Simulation summary

| Crystal | System | Method | Remark | Peak cross-section of the O K-edge absorption (1st of 2 peaks) [Mb] | Peak cross-section of the O K-edge absorption (2nd of 2 peaks) [Mb] |
|---|---|---|---|---|---|
| amorphous InGaZnO4 of low density (5.24 g/cm³) | O atom (neighbours Zn at 1.88 Å (which has 3 O), Zn at 1.89 Å (4 O), Zn at 2.08 Å (4 O), In at 2.17 Å (5 O)), defect-free, quenched sample 1, 1 eV broadening, energy scale calibrated to ZnO's measured peak | LAK with a full core hole on r2SCAN geometries | not checked against measurements; a learned potential made the glass | 1.18 | 0.88 |